DFT results

crystal & space group & functional & result \\
\hline
Hf2Pt3Zn2 & C2/m & DFT (r2SCAN) & plasma energy ħω_p 3.34 eV; √⟨v_F²⟩ 4.95 ×10⁵ m/s; ρ$_0$ × λ 23.6 ×10⁻¹⁶ Ω m²; minimum unscreened plasma frequency 3.08 eV; largest principal value of ω$_p$ 3.67 eV; ρλ product along the best axis 19.4 ×10⁻¹⁶ Ω m² \\
Rb2SnTe2S & P-1 & r2SCAN+rVV10 & conduction-band effective mass 0.73 m_e \\
KCaVBr$_6$ & No. 15 & r2SCAN+U+rVV10 & Curie transition temperature 0.49 K; T$_{MFA}$ 0.79 K; Curie–Weiss temperature 0.79 K; energy width of the spin-wave spectrum 0.49 meV \\
Li5BiS4 & Immm & r2SCAN shifted to the HSE06 gap with spin–orbit coupling & theoretical offset of the absorption onset above the band gap 0.34 eV; optical absorption edge at 10 μm⁻¹ (direct transitions only) 2.96 eV; 589 nm absorption coefficient due to k-conserving transitions 0.00 per μm; photovoltaic efficiency limit of a 0.5 μm film from direct optical transitions 15.1 % \\